Computed values

| Compound | Symmetry | Method | ε_1 at 633 nm | Imaginary part of the dielectric function at 633 nm |
|---|---|---|---|---|
| BaIrIn4 | Pmma | r2SCAN | -4.5 | 29 |
| Y4Au3Zn | Pmm2 | r2SCAN | -9.1 | 13 |
| ScNi4Al3 | R-3m | r2SCAN | -1.8 | 13 |
| Y2MgPd9 | P4/mmm | r2SCAN | 9.3 | 15 |
| Pd5SnSe | P4/mmm | r2SCAN | -7.2 | 19 |
| YZn17Al | R3m | r2SCAN | -14 | 38 |
| La6Co2Al | Immm | r2SCAN | -4.8 | 23 |
| Nb5W4Rh | P4/mmm | r2SCAN | -9.1 | 25 |
| BaMg2Rh | Cmcm | r2SCAN | -6.3 | 15 |
| Sc3Ru2RhGa3 | P-62m | r2SCAN | 1.4 | 16 |
| Ca4La2Sb3O2 | I4/mmm | r²SCAN+rVV10 | 10 | 2.5 |
| Y6C3Cl5 | C2/m | r2SCAN | 6.5 | 4.4 |
| Zr4GaAl | P4/mcc | r2SCAN | 2.2 | 17 |
| Ti4TaRh3 | P4/mmm | r2SCAN | 1.3 | 17 |
| ScZn5 | C2/m | r2SCAN | -3.9 | 19 |
| Zr2GeSi | P21/m | r2SCAN | 0.53 | 18 |
| ScPSe | Pnma | r2SCAN | 17 | 11 |
| Ca2Pd3SnGe4 | P-4m2 | r2SCAN | -4.4 | 16 |
| ZnIn4 | I4/mmm | r2SCAN | -44 | 13 |
| Hf2CuGe | P2_1/m | r2SCAN | 0.65 | 14 |
| full-Heusler Ni2ZrGa | - | r2SCAN | 7.8 | 20 |
| B2 ScPt | Pm-3m | r2SCAN | -7.4 | 7.5 |
| TlCuSbSe3 | P2_1/m | r²SCAN+rVV10 | 15 | 9.1 |
| BaAu4Bi2 | I4/mmm | r²SCAN+rVV10 | -5.6 | 15 |